| compound | symmetry | system | theory | remark | result |
|---|---|---|---|---|---|
| SiMe3Cl adsorbed on bare θ-TaN(0001), ending in Ta | - | coverage 1.12 per nm², reacted: split into SiC2H6 (on Ta), CH3 (on Ta) and Cl (on Ta), 1 Si-C and 1 Si-Cl bonds opened | rev-vdW-DF2 | the same calculation in r2SCAN+rVV10 missed its lab check; the surface is metastable, as it has a lower form; other products may be lower | reactive adsorption energy from the gas (negative if exothermic) -3.40 eV |
| gas-phase reaction Pd(PF3)4 → Pd(PF3)3 + PF3 | - | - | a collision-limit estimate on CCSD(T)//PBE0-D3(BJ) | not checked against measurements | log10 of an upper bound on the high-pressure rate constant in s⁻¹ (200 °C) 11.5 |
| Mn substituting for Al at the Σ3 (112)[1-10] symmetric tilt grain boundary in CsCl-type RuAl | - | one solute atom per 0.87 nm² | DFT (r2SCAN) | not checked against measurements; the host has moments that may be an artifact | Rice-Wang change in the work of separation per solute atom (negative if embrittling) (solute at its most stable site on either fracture surface) 0.04 eV; change in the work of separation per area (solute at its most stable site on either fracture surface) 0.01 J/m²; free-surface segregation energy from a substitutional site in bulk RuAl (negative if bound) (solute at its most stable site on either fracture surface) -0.07 eV |
| diamond cubic Si | Fd-3m | Zn on Si's site next to Zn on Si's site, charge 0, spin 1, about D3d symmetry, nucleus: Si with 4 Si at 2.35 to 2.36 Å, 5.87 Å from the atom with the most spin, mean of 12 alike | DD-PBE0 on HSE06 geometries | the ground state is unsure; probably depends on the cell's size; the isotropic part lacks core polarization | isotropic ²⁹Si hyperfine coupling a -0.19 MHz; axial ²⁹Si hyperfine coupling b (A∥ = a + 2b) -0.55 MHz |
| SiOF2 → SiF2 + O (gas phase) | - | - | ωB97M-V//ωB97X-D3(BJ) | not checked against measurements | bond dissociation energy at 0 K 5.09 eV |
| monoclinic gallium(III) oxide | - | P_O, charge +2, spin 1/2, on the O site with 3 Ga at a mean 1.91 Å, about C1 symmetry, nucleus: P with 1 O at 1.64 Å and 2 Ga at 2.24 to 2.38 Å, part of the defect and with the most spin | PBEsol on HSE06 geometries | this charge is never the stable one | net spin on the atom (in its Voronoi cell) 0.528 electrons |
| the gas-phase reaction Si(CH3)2(N(CH3)2)2 + Si(NH2)4 → Si(CH3)2(NH2)(N(CH3)2) + Si(NH2)3(N(CH3)2) | - | second reactant: a molecular model of an amino group; surface modeled: silicon nitride | ωB97X-D3(BJ) | - | transition-state entropy at 298 K and 1 bar (relative to the separated reactants, singlet path, step 1 of 2) -214.4 J/(mol K); zero-point contribution to the transition-state enthalpy (relative to the separated reactants, singlet path, step 1 of 2) 13.1 kJ/mol |
| isolated neutral V–Rb atom pair | - | different orbitals for different spins, lowest state found | scalar-relativistic Hartree-Fock | unlike r2SCAN's | net number of unpaired spins (2.4 Å apart) 4 |
| chlorinated α-Al2O3(0001), with 5.1 terminal Cl and 5.1 bridging OH per nm² | - | band of the bend of OH bonded to three Al (the lower in wavenumber of 2 such; 7 modes per cell), A_cell = 1.4 nm² | DFT (PBEsol) | not checked against measurements; less sure, as it couples to atoms that were held | infrared intensity (per cell, field normal to the surface) 260 km/mol |
| amorphous oxide with a metal composition of In:Ga:Zn = 3:1:2 | - | Zn atom (bonded to 4 O; 3.45 Å from the defect) at an O vacancy (charge 0; the missing O was bonded to 2 In and 1 Ga; nearest metals In at 1.5 Å, In at 1.6 Å, Ga at 2.9 Å, Ga at 3.1 Å and In at 3.4 Å) | HSE06 on r²SCAN geometries | such values missed their lab check; a learned potential made the glass; it may ionize in a larger cell; includes a lasting rearrangement of the glass | quadrupole coupling C_Q of ⁶⁷Zn 25.1 MHz |
| adsorbed Mo 2-mer on clean rutile-type TiO2(110) | - | most stable structure located, not reacted with the substrate | r²SCAN+rVV10 | this method missed its lab check; depends on the slab's thickness | binding energy per atom against isolated adatoms (positive if bound) 0.75 eV; energy to detach one atom as an isolated adatom 1.49 eV; energy per atom relative to the bulk metal 2.81 eV; binding energy per atom against free atoms (positive if bound) 3.17 eV |
| Pd3S | Cmcm, orthorhombic | r²SCAN geometry, b < c < a setting | LAK + Boltzmann transport with a constant mean free path | the same calculation in r2SCAN missed its lab check; the mean Hall coefficient's sign depends on the scattering that is assumed; so anisotropic that a polycrystal's value can lie far from the mean | apparent carrier density from the size of the mean Hall coefficient at 295 K 2.17 ×10²² cm⁻³; Hall mobility at 295 K per nm of mean free path 0.949 cm²/(V s) |
| gas-phase electron-impact dissociative ionization Pd(PF3)3 + e⁻ → PF3⁺ + Pd(PF3)2 + 2e⁻ | - | - | ωB97M-V//ωB97X-D3(BJ) | not checked against measurements | thermochemical threshold energy at 0 K 12.36 eV |
| amorphous oxide with a metal composition of In:Ga:Zn = 2:3:1 | - | Ga atom (bonded to 4 O at 1.80 to 1.90 Å) (the lower in coupling of 2 such), defect-free, melt-quenched sample 1 | r²SCAN with semicore states | such values missed their lab check; a learned potential made the glass | quadrupole coupling C_Q of ⁷¹Ga -21.2 MHz |
| SiO2/Si3N4 stack | - | O atom (bonded to 2 Si at 1.61 to 1.63 Å with an angle of 144°; 5.6 Å into the amorphous SiO2 from the interface) in a stack | r²SCAN ΔSCF on HSE06 geometries | atoms' shifts narrowly missed their lab check; one small model of the interface | core-level O 1s binding-energy shift (relative to the mean line inside the amorphous SiO2) -0.02 eV |
| gaseous trichloro(propyl)silane (Si(nPr)Cl3) | - | C atom (bonded to 2 H and 2 C), isolated molecular species | HSE06 ΔSCF on r²SCAN+rVV10 geometries | - | core-level C 1s binding energy (from the vacuum level, calibrated to one measured line) 291.04 eV; core-level C 1s binding-energy shift (relative to C bonded to 4 H in gaseous CH4) 0.20 eV |